Relaxed structures from a DFT study of these cases:
- (cyclopentadienyl)tris(dimethylamido)hafnium adsorbed on hydroxylated rutile SnO2(110), with 4.7 terminal OH and 4.7 bridging OH per nm²
- the reaction O-H* + HfCp(NMe2)3 → O-Hf(C5H5)(NMe2)2* + HNMe2 (HfCp(NMe2)3 = (cyclopentadienyl)tris(dimethylamido)hafnium) on hydroxylated rutile SnO2(110), with 4.7 terminal OH and 4.7 bridging OH per nm²
- the reaction O-H* + HfCp(NMe2)3 → O-Hf(NMe2)3* + CpH (with further changes of bonds; HfCp(NMe2)3 = (cyclopentadienyl)tris(dimethylamido)hafnium) on hydroxylated rutile SnO2(110), with 4.7 terminal OH and 4.7 bridging OH per nm²

They can include metastable forms and reference structures, such as a clean host or a free molecule. Learned potentials proposed many of the starting structures, and made any amorphous part.

A slab (C11H47HfN3O108Sn48), relaxed in r2SCAN+rVV10 with the first 90 atoms held:
218
Lattice="11.7086 0 0 4.0184 10.9974 0 0 0 37.5" pbc="T T F"
H 0.828 0.143 6.003
H 3.453 1.976 6.006
H 6.062 3.806 6
H 8.692 5.643 6.003
H 11.317 7.475 6.007
H 13.927 9.304 6.001
O 2.922 1.295 6.444
O 5.537 3.125 6.444
O 8.164 4.962 6.444
O 10.786 6.794 6.445
O 13.402 8.622 6.445
O 4.319 10.459 6.444
H 6.565 1.755 6.693
H 9.187 3.588 6.692
H 11.807 5.422 6.694
H 2.718 7.256 6.695
H 5.341 9.089 6.694
H 7.963 10.921 6.693
O 7.095 1.01 7.107
O 9.716 2.843 7.107
O 12.337 4.676 7.109
O 3.249 6.51 7.108
O 5.871 8.343 7.108
O 8.492 10.176 7.108
O 9.669 0.12 8.24
O 12.29 1.953 8.241
O 3.202 3.786 8.242
O 5.824 5.618 8.24
O 8.445 7.452 8.241
O 11.066 9.284 8.242
Sn 2.659 1.777 8.392
Sn 5.279 3.61 8.392
Sn 7.901 5.443 8.391
Sn 10.522 7.275 8.392
Sn 13.143 9.109 8.392
Sn 4.056 10.942 8.392
Sn 8.5 1.793 8.464
Sn 11.122 3.626 8.466
Sn 2.034 5.459 8.466
Sn 4.655 7.292 8.465
Sn 7.277 9.125 8.466
Sn 9.898 10.958 8.466
O 4.719 1.633 8.638
O 7.339 3.466 8.635
O 9.961 5.299 8.638
O 12.582 7.132 8.638
O 3.494 8.965 8.635
O 6.116 10.798 8.637
O 7.262 0.776 9.745
O 9.883 2.609 9.745
O 12.504 4.442 9.746
O 3.417 6.274 9.746
O 6.038 8.107 9.745
O 8.659 9.94 9.746
O 11.658 0.071 10.449
O 5.192 3.738 10.449
O 7.813 5.57 10.449
O 2.571 1.904 10.45
O 10.434 7.403 10.45
O 13.056 9.236 10.45
Sn 1.314 0.911 11.747
O 5.114 1.058 11.712
Sn 3.936 2.744 11.747
O 7.735 2.891 11.712
Sn 6.556 4.577 11.747
O 10.356 4.724 11.713
Sn 9.178 6.41 11.747
O 12.977 6.557 11.713
Sn 11.799 8.243 11.747
O 3.89 8.39 11.713
Sn 14.42 10.076 11.748
O 6.511 10.223 11.714
Sn 7.173 0.904 11.802
Sn 9.794 2.737 11.802
Sn 12.415 4.57 11.802
Sn 3.328 6.403 11.802
Sn 5.949 8.236 11.802
Sn 8.57 10.069 11.802
O 9.226 0.759 11.857
O 11.847 2.592 11.857
O 2.76 4.425 11.858
O 5.381 6.258 11.858
O 8.002 8.091 11.858
O 10.623 9.924 11.857
O 2.657 1.782 13.054
O 5.278 3.615 13.054
O 7.899 5.448 13.054
O 10.52 7.28 13.054
O 13.141 9.114 13.054
O 4.054 10.947 13.054
O 9.742 2.81 13.848
O 12.363 4.644 13.848
O 3.278 6.477 13.848
O 7.12 0.974 13.85
O 5.901 8.309 13.851
O 8.52 10.141 13.852
O 9.643 0.167 15.045
O 12.263 1.999 15.043
O 3.174 3.83 15.045
O 5.797 5.665 15.047
O 8.418 7.496 15.045
O 11.037 9.329 15.047
Sn 11.696 0.021 15.099
Sn 2.607 1.852 15.101
Sn 5.227 3.686 15.099
Sn 7.849 5.519 15.098
Sn 10.47 7.351 15.097
Sn 13.092 9.186 15.095
Sn 5.841 0.012 15.163
O 4.665 1.699 15.194
Sn 8.465 1.846 15.153
O 7.287 3.533 15.193
Sn 11.086 3.679 15.154
O 9.908 5.364 15.193
Sn 13.708 5.512 15.15
O 12.529 7.198 15.196
Sn 4.622 7.347 15.156
O 3.443 9.032 15.189
Sn 7.245 9.179 15.159
O 6.065 10.864 15.196
O 3.365 6.344 16.448
O 7.214 0.847 16.453
O 9.833 2.683 16.453
O 12.452 4.516 16.453
O 5.989 8.187 16.459
O 8.605 10.012 16.469
O 13.002 9.318 17.148
O 11.614 0.151 17.158
O 2.513 1.98 17.162
O 5.136 3.816 17.155
O 7.761 5.653 17.157
O 10.376 7.478 17.156
O 5.063 1.123 18.248
O 3.827 8.451 18.234
O 7.683 2.958 18.256
O 10.304 4.788 18.272
O 12.928 6.618 18.268
O 6.467 10.287 18.308
Sn 1.28 0.962 18.449
Sn 3.903 2.793 18.434
Sn 6.522 4.63 18.43
Sn 9.141 6.462 18.438
Sn 11.77 8.292 18.416
Sn 14.387 10.13 18.428
Sn 7.118 0.977 18.507
Sn 9.74 2.811 18.507
Sn 12.366 4.64 18.508
Sn 3.278 6.476 18.5
Sn 5.89 8.312 18.513
Sn 8.523 10.142 18.538
O 9.196 0.804 18.665
O 11.817 2.636 18.675
O 2.733 4.468 18.67
O 5.353 6.3 18.654
O 7.971 8.135 18.697
O 10.604 9.961 18.67
O 2.688 1.75 19.802
O 5.313 3.579 19.793
O 7.928 5.409 19.798
O 10.566 7.232 19.789
O 13.168 9.083 19.783
O 4.076 10.906 19.797
H 3.226 1.014 20.227
H 5.861 2.83 20.186
H 8.46 4.658 20.202
H 11.101 6.476 20.188
H 13.695 8.347 20.211
H 4.598 10.14 20.198
O 6.874 1.49 20.45
O 9.463 3.286 20.462
O 12.095 5.127 20.46
O 3.039 6.973 20.453
O 5.509 8.745 20.451
O 8.357 10.728 20.461
H 4.889 8.082 20.797
H 6.281 0.871 20.909
H 8.89 2.619 20.87
H 11.558 4.446 20.89
H 2.531 6.293 20.917
H 8.211 10.076 21.175
H 11.091 8.782 21.507
H 7.439 7.801 21.578
H 9.17 7.649 21.892
H 4.291 2.395 22.027
H 8.217 0.1 22.186
C 8.206 7.847 22.358
C 11.383 9.071 22.504
H 6.565 2.908 22.618
H 6.141 9.543 22.677
H 3.461 1.021 22.762
C 11.985 10.296 22.866
C 4.191 1.81 22.953
N 8.198 9.145 23.022
H 7.989 7.035 23.07
N 5.469 1.263 23.377
C 6.431 2.334 23.547
C 6.846 9.431 23.509
H 3.771 2.485 23.714
H 10.756 7.32 23.735
C 11.202 8.303 23.682
H 7.405 1.947 23.846
Hf 9.673 10.293 23.904
H 6.482 8.615 24.15
H 6.826 10.345 24.109
H 6.101 3.044 24.32
C 12.154 10.298 24.27
C 11.678 9.061 24.774
H 8.559 0.098 24.864
H 11.669 8.761 25.811
N 8.961 10.387 25.825
H 8.799 8.294 25.895
H 4.976 1.464 26.095
C 8.697 9.165 26.55
C 4.788 0.553 26.665
H 7.675 9.152 26.956
H 3.77 0.614 27.081
H 9.385 9.029 27.4
H 5.48 0.536 27.523

A slab (C11H47HfN3O108Sn48), relaxed in r2SCAN+rVV10 with the first 90 atoms held:
218
Lattice="11.7086 0 0 4.0184 10.9974 0 0 0 37.5" pbc="T T F"
H 0.828 0.143 6.003
H 3.453 1.976 6.006
H 6.062 3.806 6
H 8.692 5.643 6.003
H 11.317 7.475 6.007
H 13.927 9.304 6.001
O 2.922 1.295 6.444
O 5.537 3.125 6.444
O 8.164 4.962 6.444
O 10.786 6.794 6.445
O 13.402 8.622 6.445
O 4.319 10.459 6.444
H 6.565 1.755 6.693
H 9.187 3.588 6.692
H 11.807 5.422 6.694
H 2.718 7.256 6.695
H 5.341 9.089 6.694
H 7.963 10.921 6.693
O 7.095 1.01 7.107
O 9.716 2.843 7.107
O 12.337 4.676 7.109
O 3.249 6.51 7.108
O 5.871 8.343 7.108
O 8.492 10.176 7.108
O 9.669 0.12 8.24
O 12.29 1.953 8.241
O 3.202 3.786 8.242
O 5.824 5.618 8.24
O 8.445 7.452 8.241
O 11.066 9.284 8.242
Sn 2.659 1.777 8.392
Sn 5.279 3.61 8.392
Sn 7.901 5.443 8.391
Sn 10.522 7.275 8.392
Sn 13.143 9.109 8.392
Sn 4.056 10.942 8.392
Sn 8.5 1.793 8.464
Sn 11.122 3.626 8.466
Sn 2.034 5.459 8.466
Sn 4.655 7.292 8.465
Sn 7.277 9.125 8.466
Sn 9.898 10.958 8.466
O 4.719 1.633 8.638
O 7.339 3.466 8.635
O 9.961 5.299 8.638
O 12.582 7.132 8.638
O 3.494 8.965 8.635
O 6.116 10.798 8.637
O 7.262 0.776 9.745
O 9.883 2.609 9.745
O 12.504 4.442 9.746
O 3.417 6.274 9.746
O 6.038 8.107 9.745
O 8.659 9.94 9.746
O 11.658 0.071 10.449
O 5.192 3.738 10.449
O 7.813 5.57 10.449
O 2.571 1.904 10.45
O 10.434 7.403 10.45
O 13.056 9.236 10.45
Sn 1.314 0.911 11.747
O 5.114 1.058 11.712
Sn 3.936 2.744 11.747
O 7.735 2.891 11.712
Sn 6.556 4.577 11.747
O 10.356 4.724 11.713
Sn 9.178 6.41 11.747
O 12.977 6.557 11.713
Sn 11.799 8.243 11.747
O 3.89 8.39 11.713
Sn 14.42 10.076 11.748
O 6.511 10.223 11.714
Sn 7.173 0.904 11.802
Sn 9.794 2.737 11.802
Sn 12.415 4.57 11.802
Sn 3.328 6.403 11.802
Sn 5.949 8.236 11.802
Sn 8.57 10.069 11.802
O 9.226 0.759 11.857
O 11.847 2.592 11.857
O 2.76 4.425 11.858
O 5.381 6.258 11.858
O 8.002 8.091 11.858
O 10.623 9.924 11.857
O 2.657 1.782 13.054
O 5.278 3.615 13.054
O 7.899 5.448 13.054
O 10.52 7.28 13.054
O 13.141 9.114 13.054
O 4.054 10.947 13.054
O 12.358 4.644 13.846
O 3.272 6.481 13.845
O 5.894 8.315 13.843
O 8.53 10.136 13.847
O 7.131 0.969 13.852
O 9.749 2.797 13.853
O 9.642 0.163 15.048
O 3.173 3.832 15.028
O 5.796 5.669 15.026
Sn 11.696 0.022 15.095
Sn 2.616 1.857 15.106
O 12.268 2 15.063
Sn 5.231 3.685 15.097
Sn 7.843 5.512 15.11
Sn 4.621 7.343 15.149
Sn 10.468 7.348 15.096
O 8.412 7.493 15.059
Sn 7.242 9.181 15.14
Sn 13.094 9.182 15.098
O 11.04 9.328 15.052
Sn 5.855 0.018 15.159
O 4.671 1.692 15.175
Sn 8.463 1.842 15.165
O 7.293 3.526 15.176
Sn 11.082 3.678 15.157
O 9.902 5.362 15.192
Sn 13.707 5.509 15.15
O 12.528 7.197 15.194
O 3.443 9.032 15.192
O 6.066 10.868 15.193
O 12.447 4.519 16.446
O 3.363 6.352 16.448
O 5.984 8.194 16.44
O 8.606 10.026 16.442
O 7.21 0.859 16.484
O 9.82 2.682 16.466
O 11.604 0.154 17.149
O 5.158 3.795 17.12
O 10.374 7.472 17.15
O 2.573 1.981 17.169
O 7.739 5.596 17.176
O 13.003 9.322 17.156
O 10.301 4.788 18.238
O 12.929 6.628 18.266
O 3.834 8.452 18.274
O 6.469 10.289 18.259
Sn 1.297 0.975 18.405
O 5.097 1.107 18.361
O 7.687 2.915 18.391
Sn 9.125 6.448 18.42
Sn 11.765 8.282 18.418
Sn 14.396 10.122 18.427
Sn 3.945 2.828 18.484
Sn 9.749 2.814 18.521
Sn 6.48 4.601 18.498
Sn 12.356 4.651 18.5
Sn 3.287 6.462 18.507
Sn 5.898 8.313 18.491
Sn 8.522 10.133 18.479
Sn 7.136 0.962 18.572
O 2.699 4.476 18.647
O 5.355 6.335 18.649
O 7.974 8.134 18.647
O 9.212 0.797 18.728
O 11.822 2.631 18.657
O 10.596 9.945 18.654
O 2.668 1.738 19.8
O 5.254 3.645 19.752
O 7.931 5.429 19.811
O 10.541 7.242 19.782
O 13.176 9.067 19.796
O 4.126 10.885 19.763
H 3.187 0.983 20.185
H 8.483 4.69 20.207
H 11.072 6.495 20.194
H 13.711 8.306 20.18
H 4.664 10.136 20.167
O 9.565 3.407 20.452
O 12.063 5.108 20.456
O 3.004 6.944 20.465
O 5.661 8.794 20.457
O 8.258 10.566 20.458
H 6.063 0.416 20.708
O 6.883 0.948 20.674
H 11.425 4.466 20.807
H 2.44 6.272 20.876
H 5.119 8.115 20.883
H 7.713 9.87 20.856
H 9.222 2.735 21.075
H 5.907 2.776 21.306
H 10.392 9.395 21.317
H 9.704 0.096 21.381
H 10.92 1.362 21.518
H 3.785 3.322 21.872
H 5.586 4.892 22.046
C 10.185 0.778 22.08
H 4.082 1.593 22.131
N 5.789 2.809 22.329
C 10.64 9.644 22.335
H 7.228 4.344 22.441
H 12.818 9.262 22.4
C 4.332 2.595 22.478
N 9.204 1.653 22.712
C 6.169 4.2 22.662
H 10.737 0.186 22.826
H 10.517 3.3 22.764
C 11.919 9.573 22.909
Hf 7.249 1.094 22.98
H 8.675 10.259 23.195
C 9.737 10.11 23.324
C 9.902 2.704 23.448
H 4.022 2.69 23.516
H 6.005 4.408 23.715
H 9.193 3.364 23.947
H 10.578 2.28 24.203
C 11.816 9.962 24.266
C 10.466 10.281 24.528
N 7.126 2.088 24.807
H 5.196 2.943 24.898
H 12.626 9.994 24.978
H 8.995 1.234 25.325
C 6.016 2.646 25.543
H 10.062 10.615 25.472
C 8.129 1.702 25.788
H 6.321 3.532 26.122
H 5.61 1.923 26.274
H 8.488 2.582 26.341
H 7.722 0.996 26.532

A slab (C9H40HfN2O108Sn48), relaxed in r2SCAN+rVV10 with the first 90 atoms held:
208
Lattice="11.7086 0 0 4.0184 10.9974 0 0 0 37.5" pbc="T T F"
H 0.828 0.143 6.003
H 3.453 1.976 6.006
H 6.062 3.806 6
H 8.692 5.643 6.003
H 11.317 7.475 6.007
H 13.927 9.304 6.001
O 2.922 1.295 6.444
O 5.537 3.125 6.444
O 8.164 4.962 6.444
O 10.786 6.794 6.445
O 13.402 8.622 6.445
O 4.319 10.459 6.444
H 6.565 1.755 6.693
H 9.187 3.588 6.692
H 11.807 5.422 6.694
H 2.718 7.256 6.695
H 5.341 9.089 6.694
H 7.963 10.921 6.693
O 7.095 1.01 7.107
O 9.716 2.843 7.107
O 12.337 4.676 7.109
O 3.249 6.51 7.108
O 5.871 8.343 7.108
O 8.492 10.176 7.108
O 9.669 0.12 8.24
O 12.29 1.953 8.241
O 3.202 3.786 8.242
O 5.824 5.619 8.24
O 8.445 7.452 8.241
O 11.066 9.284 8.242
Sn 2.659 1.777 8.392
Sn 5.279 3.61 8.392
Sn 7.901 5.443 8.391
Sn 10.522 7.275 8.392
Sn 13.143 9.109 8.392
Sn 4.056 10.942 8.392
Sn 8.5 1.793 8.465
Sn 11.122 3.626 8.466
Sn 2.034 5.459 8.466
Sn 4.655 7.292 8.465
Sn 7.277 9.125 8.466
Sn 9.898 10.958 8.466
O 4.719 1.633 8.638
O 7.339 3.466 8.635
O 9.961 5.299 8.638
O 12.582 7.132 8.639
O 3.494 8.965 8.635
O 6.116 10.798 8.637
O 7.262 0.776 9.745
O 9.883 2.609 9.745
O 12.504 4.442 9.746
O 3.417 6.274 9.745
O 6.038 8.107 9.745
O 8.659 9.94 9.746
O 11.658 0.071 10.449
O 2.571 1.904 10.45
O 5.192 3.738 10.449
O 7.813 5.571 10.449
O 10.434 7.403 10.45
O 13.055 9.236 10.45
Sn 1.314 0.911 11.747
O 5.114 1.058 11.712
Sn 3.936 2.744 11.747
O 7.735 2.891 11.712
Sn 6.556 4.577 11.747
O 10.356 4.724 11.713
Sn 9.178 6.41 11.747
O 12.977 6.557 11.713
Sn 11.799 8.243 11.747
O 3.89 8.39 11.713
Sn 14.42 10.076 11.748
O 6.511 10.223 11.714
Sn 7.173 0.905 11.802
Sn 9.794 2.737 11.802
Sn 12.415 4.57 11.802
Sn 3.328 6.403 11.802
Sn 5.949 8.236 11.802
Sn 8.57 10.069 11.803
O 9.226 0.759 11.857
O 11.847 2.592 11.857
O 2.76 4.425 11.858
O 5.381 6.258 11.858
O 8.002 8.091 11.858
O 10.623 9.924 11.857
O 2.657 1.782 13.054
O 5.278 3.615 13.054
O 7.899 5.448 13.054
O 10.52 7.281 13.055
O 13.141 9.114 13.055
O 4.054 10.947 13.054
O 7.115 0.978 13.847
O 9.741 2.815 13.847
O 12.36 4.647 13.846
O 3.283 6.465 13.845
O 5.907 8.299 13.846
O 8.531 10.133 13.85
O 9.638 0.166 15.031
O 12.264 2.005 15.029
O 8.42 7.496 15.048
Sn 11.697 0.019 15.097
Sn 2.6 1.846 15.115
Sn 5.225 3.68 15.097
O 3.169 3.825 15.061
Sn 7.852 5.517 15.098
Sn 13.706 5.512 15.143
O 5.796 5.662 15.053
Sn 4.625 7.346 15.146
Sn 10.474 7.353 15.1
Sn 7.245 9.177 15.148
Sn 13.101 9.189 15.111
O 11.044 9.331 15.066
Sn 5.842 0.013 15.161
O 4.659 1.695 15.194
Sn 8.466 1.844 15.15
O 7.285 3.533 15.194
Sn 11.088 3.679 15.157
O 9.91 5.367 15.191
O 12.533 7.202 15.198
O 3.447 9.022 15.168
O 6.072 10.858 15.171
O 7.201 0.86 16.447
O 9.828 2.688 16.449
O 3.361 6.356 16.44
O 12.45 4.538 16.451
O 5.988 8.192 16.455
O 8.594 10.009 16.465
O 11.631 0.123 17.114
O 2.496 1.928 17.187
O 5.129 3.798 17.151
O 7.765 5.655 17.154
O 10.389 7.48 17.159
O 13.06 9.309 17.177
O 5.051 1.112 18.252
O 7.686 2.962 18.266
O 10.299 4.79 18.27
O 12.949 6.627 18.303
O 3.868 8.438 18.325
Sn 3.884 2.777 18.427
Sn 6.524 4.613 18.413
Sn 9.152 6.456 18.434
Sn 11.787 8.308 18.421
O 6.467 10.245 18.398
Sn 1.23 0.932 18.508
Sn 7.113 0.986 18.504
Sn 9.755 2.797 18.507
Sn 12.362 4.652 18.51
Sn 3.29 6.462 18.479
Sn 5.902 8.296 18.509
Sn 8.531 10.132 18.522
Sn 14.43 10.166 18.488
O 9.16 0.816 18.637
O 11.824 2.674 18.64
O 5.365 6.282 18.616
O 10.606 9.963 18.641
O 2.735 4.468 18.671
O 7.97 8.118 18.731
O 15.721 10.994 19.75
O 2.695 1.748 19.828
O 5.302 3.571 19.784
O 7.929 5.397 19.796
O 10.575 7.241 19.783
O 13.157 9.087 19.816
H 3.224 1.011 20.233
H 5.836 2.815 20.185
H 8.462 4.638 20.188
H 11.11 6.486 20.184
H 13.681 8.361 20.235
O 6.803 1.44 20.457
O 9.486 3.3 20.46
O 12.087 5.123 20.468
O 3.153 6.951 20.465
O 8.391 10.646 20.476
H 4.697 7.746 20.647
O 5.563 8.243 20.613
H 6.176 0.784 20.804
H 8.994 2.602 20.913
H 11.52 4.447 20.868
H 2.759 6.239 20.985
H 8.192 9.894 21.067
H 6.3 5.978 21.557
H 3.918 10.706 21.769
H 9.624 7.608 21.922
H 8.116 6.722 22.034
H 4.875 5.097 22.068
C 5.744 5.655 22.439
H 2.243 0.697 22.547
C 8.737 7.459 22.545
Hf 5.981 8.587 22.618
N 8.028 8.726 22.737
H 9.868 9.753 22.736
C 4.408 10.471 22.706
H 6.38 4.955 22.999
C 5.667 10.986 23.108
N 5.316 6.782 23.268
C 8.944 9.692 23.325
H 8.506 10.689 23.352
H 9.055 7.031 23.506
H 14.777 8.98 23.671
C 3.978 9.561 23.699
H 3.571 5.766 23.86
C 4.43 6.292 24.302
H 9.228 9.403 24.347
C 6.003 10.405 24.355
C 4.966 9.52 24.717
H 4.047 7.099 24.921
H 6.898 10.587 24.928
H 4.942 5.573 24.957
H 4.944 8.919 25.612

A slab (C9H40HfN2O108Sn48), relaxed in r2SCAN+rVV10 with the first 90 atoms held:
208
Lattice="11.7086 0 0 4.0184 10.9974 0 0 0 37.5" pbc="T T F"
H 0.828 0.143 6.003
H 3.453 1.976 6.006
H 6.062 3.806 6
H 8.692 5.643 6.003
H 11.317 7.475 6.007
H 13.927 9.304 6.001
O 2.922 1.295 6.444
O 5.537 3.125 6.444
O 8.164 4.962 6.444
O 10.786 6.794 6.445
O 13.402 8.622 6.445
O 4.319 10.459 6.444
H 6.565 1.755 6.693
H 9.187 3.588 6.692
H 11.807 5.422 6.694
H 2.718 7.256 6.695
H 5.341 9.089 6.694
H 7.963 10.921 6.693
O 7.095 1.01 7.107
O 9.716 2.843 7.107
O 12.337 4.676 7.109
O 3.249 6.51 7.108
O 5.871 8.343 7.108
O 8.492 10.176 7.108
O 9.669 0.12 8.24
O 12.29 1.953 8.241
O 3.202 3.786 8.242
O 5.824 5.618 8.24
O 8.445 7.452 8.241
O 11.066 9.284 8.242
Sn 2.659 1.777 8.392
Sn 5.279 3.61 8.392
Sn 7.901 5.443 8.391
Sn 10.522 7.275 8.392
Sn 13.143 9.109 8.392
Sn 4.056 10.942 8.392
Sn 8.5 1.793 8.464
Sn 11.122 3.626 8.466
Sn 2.034 5.459 8.466
Sn 4.655 7.292 8.465
Sn 7.277 9.125 8.466
Sn 9.898 10.958 8.466
O 4.719 1.633 8.638
O 7.339 3.466 8.635
O 9.961 5.299 8.638
O 12.582 7.132 8.639
O 3.494 8.965 8.635
O 6.116 10.798 8.637
O 7.262 0.776 9.745
O 9.883 2.609 9.745
O 12.504 4.442 9.746
O 3.417 6.274 9.746
O 6.038 8.107 9.745
O 8.659 9.94 9.746
O 11.658 0.071 10.449
O 5.192 3.738 10.449
O 7.813 5.57 10.449
O 2.571 1.904 10.45
O 10.434 7.403 10.45
O 13.056 9.236 10.45
Sn 1.314 0.911 11.747
O 5.114 1.058 11.712
Sn 3.936 2.744 11.747
O 7.735 2.891 11.712
Sn 6.556 4.577 11.747
O 10.356 4.724 11.713
Sn 9.178 6.41 11.747
O 12.977 6.557 11.713
Sn 11.799 8.243 11.747
O 3.89 8.39 11.713
Sn 14.42 10.076 11.748
O 6.511 10.223 11.714
Sn 7.173 0.904 11.802
Sn 9.794 2.737 11.802
Sn 12.415 4.57 11.802
Sn 3.328 6.403 11.802
Sn 5.949 8.236 11.802
Sn 8.57 10.069 11.802
O 9.226 0.759 11.857
O 11.847 2.592 11.857
O 2.76 4.425 11.858
O 5.381 6.258 11.858
O 8.002 8.091 11.858
O 10.623 9.924 11.857
O 2.657 1.782 13.054
O 5.278 3.615 13.054
O 7.899 5.448 13.054
O 10.52 7.28 13.054
O 13.141 9.114 13.054
O 4.054 10.947 13.054
O 7.121 0.973 13.849
O 9.742 2.807 13.847
O 12.369 4.643 13.846
O 3.288 6.457 13.848
O 5.912 8.291 13.847
O 8.531 10.126 13.848
O 9.634 0.166 15.041
O 12.267 2 15.047
Sn 5.844 0.01 15.15
Sn 11.697 0.014 15.096
Sn 2.604 1.84 15.113
Sn 5.227 3.678 15.097
O 3.173 3.822 15.078
Sn 7.852 5.51 15.091
O 5.794 5.659 15.062
Sn 10.481 7.35 15.094
O 8.423 7.494 15.066
Sn 13.103 9.187 15.115
O 11.047 9.332 15.07
O 4.662 1.694 15.195
Sn 8.462 1.842 15.159
O 7.283 3.525 15.176
Sn 11.089 3.677 15.151
O 9.913 5.365 15.185
Sn 13.713 5.514 15.153
O 12.539 7.201 15.188
Sn 4.622 7.344 15.153
O 3.444 9.021 15.156
Sn 7.246 9.174 15.153
O 6.072 10.856 15.165
O 9.821 2.693 16.447
O 12.452 4.534 16.445
O 7.169 0.874 16.464
O 3.36 6.368 16.461
O 5.962 8.221 16.453
O 8.594 10.042 16.46
O 11.636 0.094 17.115
O 7.769 5.599 17.134
O 10.426 7.469 17.147
O 2.529 1.895 17.19
O 5.151 3.762 17.16
O 13.073 9.306 17.184
O 7.677 2.952 18.289
O 10.307 4.785 18.257
O 12.945 6.622 18.302
O 5.022 1.077 18.436
Sn 3.886 2.783 18.426
Sn 6.526 4.615 18.429
Sn 9.159 6.438 18.382
Sn 11.801 8.302 18.421
O 3.884 8.445 18.378
O 6.501 10.281 18.433
Sn 1.223 0.924 18.485
Sn 7.116 0.978 18.523
Sn 9.753 2.792 18.506
Sn 12.362 4.654 18.497
Sn 3.296 6.473 18.524
O 7.978 8.078 18.502
Sn 5.919 8.302 18.51
Sn 8.529 10.089 18.518
Sn 14.436 10.161 18.521
O 9.164 0.809 18.62
O 11.82 2.67 18.611
O 5.369 6.281 18.63
O 2.739 4.47 18.66
O 10.61 9.96 18.663
O 11.708 0.022 19.762
O 2.629 1.84 19.825
O 5.289 3.579 19.801
O 7.955 5.404 19.769
O 10.532 7.274 19.78
O 13.158 9.074 19.828
H 5.813 2.844 20.225
H 8.49 4.656 20.178
H 11.046 6.546 20.222
H 13.688 8.344 20.248
O 6.927 1.467 20.489
H 2.223 2.429 20.475
O 9.508 3.306 20.455
O 12.102 5.058 20.469
O 3.075 6.915 20.493
O 5.941 8.405 20.567
O 8.446 9.82 20.567
H 9.163 9.183 20.727
H 11.467 4.422 20.834
H 8.981 2.626 20.9
H 2.547 6.234 20.932
H 5.135 7.971 20.89
H 6.52 0.745 20.983
H 1.194 0.361 21.575
H 6.99 6.267 21.622
H 3.79 1.044 21.953
H 5.298 5.894 21.961
H 11.039 8.706 22.168
Hf 7.142 9.009 22.311
C 1.812 0.141 22.434
C 6.252 6.192 22.422
H 10.044 10.144 22.465
C 3.172 0.488 22.641
H 10.139 6.502 22.796
N 9.043 8.309 22.79
C 10.245 9.126 22.807
H 6.567 5.369 23.082
N 6.123 7.441 23.163
H 8.49 6.381 23.435
C 9.364 7.023 23.381
C 5.417 10.355 23.533
H 4.436 9.922 23.656
H 10.662 9.2 23.824
H 4.237 6.876 23.92
C 7.612 10.915 23.861
C 5.219 7.225 24.272
H 8.599 10.985 24.292
H 9.762 7.139 24.401
C 6.52 10.205 24.409
H 5.607 6.45 24.949
H 5.065 8.128 24.856
H 6.537 9.651 25.335
